- amorphous InGaZnO4 of low density (4.75 g/cm³), In atom (neighbours O at 2.13, 2.15, 2.24 and 2.26 Å; H at 1.86 Å; nearest metal Zn at 3.11 Å; 1.86 Å from the defect) at interstitial H (charge -1; as H on metal; nearest metals In at 1.9 Å, Zn at 1.9 Å, In at 2.3 Å, Ga at 3.1 Å and In at 3.3 Å): LAK ΔSCF on r2SCAN geometries (remark: not checked against measurements; a learned potential made the glass; usually not the lowest form at this charge; includes a lasting rearrangement of the glass; without the cell's charged background, about 0.2 eV higher per unit of positive charge) E_B(In 3d) − ⟨E_B(In 3d, defect-free film)⟩ 0.56 eV